First-principles data

Calculations on a surface Hf atom (bonded to 6 O, and to N of the adsorbate; 1.5 Å below the adsorbate-free surface's top heavy atom; one of 2 alike) beside intact adsorbed W(NtBu)2(NMe2)2 on hydroxylated monoclinic HfO2(-111) surface (2.3 terminal OH/nm², 2.3 bridging OH/nm²) (surface concentration Γ = 0.57 nm⁻²) with r2SCAN+rVV10 (remark: at best metastable, as a reacted form is lower) yield a d_min(Hf–O) of 2.02 Å, a max. Hf-O bond distance of 2.28 Å and a r(Hf_surf–N_ads) of 2.31 Å.